rev-vdW-DF2 predicts that LuNi2B2C (I4/mmm) has a ΔEf of -0.53 eV per atom.